Computed values

formula & symmetry & case & functional & atomic volume [Å³/atom] \\
\hline
NaInCl4 & P3m1 & - & DFT (LDA) & 23 \\
monoclinic YScAlN$_{3}$ & Cm, #8 & - & PET-OMAD-S (machine-learned potential) & 11 \\
tetragonal ordered Ca$_{0.5}$Sr$_{0.5}$TaO$_{3}$ & P4/mmm, #123 & - & MACE-MPA-0 (machine-learned potential) & 13 \\
Ti2TaNbN4 & R3m & -1.6% biaxial strain in the (0001) plane & DFT-r2SCAN & 10 \\